DFT results

crystal	space group	system	functional	remark	surface energy γ [J/m²]
Bi₂CuCs₅ (112̄0)	R3̄m	film 6.4 angstroms in thickness	GGA-PBEsol	-	0.16
YHg3	P63/mmc	(0001) surface, 9.7 Å film	r2SCAN+SOC	doubtful: it includes the strain energy of another functional's geometry	0.81
Pb3SnS4	C2/m	(010) surface, 4.1 Å film	GGA-PBEsol	-	0.24
RuSr₂KO₅ (100)	Immm	film 7.7 angstroms in thickness	GGA-PBEsol	not the ground state	0.76
GaIn₂N₃ (101̄0)	P3̄m1	film 8.3 angstroms in thickness	optB86b-vdW	doubtful: it includes the strain energy of another functional's geometry	2.04
CuHg2InSe4	Cm	(010) surface, 8.4 Å film	GGA-PBEsol	-	0.24
Al₂Pt₃Nb (101)	P4/mmm	film 13.7 angstroms in thickness	r²SCAN	-	2.00
AlIn₂AsSb₂ (100)	I4̄m2	film 6.6 angstroms in thickness	HSE	-	0.55
Sc5RhGa4	P4/mmm	(110) surface, 9.3 Å film	r2SCAN-L	doubtful: it includes the strain energy of another functional's geometry	1.24
Nb₃Si₂ (100)	P4/mbm	film 6.7 angstroms in thickness	PET-OMAD-S (machine-learned potential)	-	2.59
Al₄Ni₅Sc (110)	P4/mmm	film 4.1 angstroms in thickness	LDA (VWN)	doubtful: it includes the strain energy of another functional's geometry	1.80
CoFeTi₂Sb₂ (110)	I4̄2d	film 8.3 angstroms in thickness	PET-OMat-S (machine-learned potential)	-	1.65
orthorhombic sodium tetrafluoroborate (100)	-	film 6.8 angstroms in thickness	DFT-LDA	doubtful: it includes the strain energy of another functional's geometry	0.19
AgAu₈Pd₂ (001)	C2/m	film 12.3 angstroms in thickness	PET-MAD-S 1.6 (machine-learned potential)	-	1.29
CuAg (100)	P4/nmm	film 8.5 angstroms in thickness	HSE	doubtful: it includes the strain energy of another functional's geometry	1.09
cubic titanium trialuminide (111)	-	film 11.4 angstroms in thickness	rev-vdW-DF2	doubtful: it includes the strain energy of another functional's geometry	1.12
Zn₂ZrMg (110)	P4/mmm	film 6.5 angstroms in thickness	DFT-LDA	doubtful: it includes the strain energy of another functional's geometry	1.65
AlCu₂ (101̄0)	P3̄m1	film 7.1 angstroms in thickness	GGA-PBEsol	doubtful: the cells may differ in a second way, such as a distortion that only some of them made, so their differences needn't come from the stated change	1.59
ordered Mg₀.₂Cd₀.₈Te (112̄0)	R3m	film 9.2 angstroms in thickness	GGA-PBEsol	-	0.28
RhCaSi (100)	P4/nmm	film 6.1 angstroms in thickness	PET-OMAD-S (machine-learned potential)	-	1.20
Au₆PdBa₂Si (101̄0)	R3̄m	film 7.6 angstroms in thickness	SevenNet-l3i5 (machine-learned potential)	-	0.54
RuCuAl4	P4/mmm	(101) surface, 13.4 Å film	r²SCAN	doubtful: it includes the strain energy of another functional's geometry	1.32
ZnCd₅Se₆ (101̄0)	P31m	film 19.1 angstroms in thickness	DFT-LDA	doubtful: it includes the strain energy of another functional's geometry	0.47
Ga₄ZnAs₄S (112̄0)	R3m	film 7.9 angstroms in thickness	r²SCAN	-	0.66
In₃PAs₂ (100)	Imm2	film 6.4 angstroms in thickness	vdW-DF-C09	doubtful: it includes the strain energy of another functional's geometry	0.73
RhMnBaP₂ (100)	I4̄m2	film 3.9 angstroms in thickness	HSE	doubtful: it includes the strain energy of another functional's geometry	0.44
RuNb₂Ta₂ (110)	I4/mmm	film 9.0 angstroms in thickness	GGA-PBEsol	-	2.68
scandium(III) sulfide (Sc₂S₃)	Fddd	(010) face, film 5.1 angstroms in thickness	r²SCAN	-	0.54
AuBa₂P (112̄0)	R3̄m	film 13.9 angstroms in thickness	MACE-MPA-0 (machine-learned potential)	-	0.53
GaCuMg₄ (001)	C2/c	film 7.2 angstroms in thickness	r2SCAN+SOC	doubtful: it includes the strain energy of another functional's geometry	0.94
MnCo4Al5	P4/mmm	(101) surface, 11.1 Å film	GGA-PBEsol	-	2.96
Au₂Pd₆Zr (100)	C2/m	film 12.6 angstroms in thickness	r²SCAN	-	1.62